Computed values

[DFT-LDA] Pb2CdCl6 [P-31m]: hole effective mass (harmonic mean over directions) = 0.787 m_e
[HISS] In3As2Sb [Immm]: N(E) within ~0.2 eV of EF = 0.418 states/eV per atom
[r2SCAN meta-GGA] Sc9Al3N2 [P-3m1], -1.5% equibiaxial strain in (0001): cell volume per atom = 18.2 Å³/atom
[HSE06 hybrid DFT] chalcopyrite cadmium silicon diarsenide, +1% [001] uniaxial strain: cell volume per atom = 24.0 Å³/atom
[DFT (PBEsol)] MnPtS2 [R-3m], AFM stacking of FM (0001) layers: cell volume per atom = 14.9 Å³/atom
[PET-OMat-S+D3(BJ) (machine-learned potential)] boron monoselenide [P-3m1]: cell volume per atom = 16.0 Å³/atom
[r2SCAN+D3(BJ)] LiH3O2 [C2/m], +1.5% equibiaxial strain in (001): electron band mass = 0.55 m_e
[DFT (PBEsol)] CrFe2Pd [Fm-3m] (remark: not the ground state; doubtful): cell volume per atom = 12.2 Å³/atom